DFT results

3C-SiC in F-43m, cubic, C_Si–O_C complex, 3C polytype, charge +1, spin 1/2, about C3v symmetry, nucleus: C with 4 Si at 1.87 to 1.89 Å, 3.55 Å from the atom with the most spin, mean of 3 alike / r2SCAN on HSE06 geometries (remark: in a test radical the isotropic part was over 25% off the all-electron value) / isotropic HFCC for ¹³C: 7.74 MHz / dipolar ¹³C hyperfine coupling constant T (A∥ = a_iso + 2T): 0.19 MHz